Calculated properties

crystal & system & functional & interatomic distance between the reacting carbon and hydrogen atoms at the transition state [Å] & interatomic distance between the reacting hydrogen and ruthenium atoms at the transition state [Å] & interatomic distance between the reacting carbon and ruthenium atoms at the transition state [Å] \\
\hline
bare Ru(0001) & reaction NiCp2 → C10H9Ni* + H* (by C-H scission; NiCp2 = bis(cyclopentadienyl)nickel) at a full inhibitor layer of (dimethylamino)trimethylsilane (bound by SiMe3(NMe2) → SiC5H14N* + ½ H2; 1.9 per nm²), less one molecule per cell,, 1.57 nm² cell & r2SCAN+rVV10 & 1.57 & 1.65 & 2.09 \\